{"compound": "TaIn5S2", "space_group": "P-6m2, #187", "method": "DFT-PBEsol", "phonon-limited resistivity at 300 K along the best direction [μΩ cm]": 18.65, "ratio of the highest to the lowest resistivity by direction": 3.70, "phonon-limited resistivity at 77 K by Ziman's formula [μΩ cm]": 5.53, "rise of the phonon-limited resistivity with temperature at 300 K [% per K]": 0.34, "Drude lifetime of the electrons at 300 K [fs]": 5.5, "plasma energy in PBEsol [eV]": 6.00}
{"compound": "K2Ru3Ge3", "space_group": "P-6m2", "method": "r2SCAN+rVV10", "energy of formation [eV per atom]": -0.10}
{"compound": "Y2O2(CO3)", "space_group": "Cmcm, #63", "method": "DFT-HSE06", "electronic permittivity": 3.31, "lowest optical vibration at Γ [cm⁻¹]": 58, "highest vibration at Γ, with the longitudinal shift [cm⁻¹]": 1623}
{"compound": "Zr2RhIrBi2", "space_group": "P-4m2, #115", "method": "DFT-HSE06", "calculated band gap [eV]": 1.36}